Computed values

Calculations on TaRuAl (I4mm) (on the lattice of MoRuAl) with HSE yield a computed VBM–CBM gap of 0.0 eV.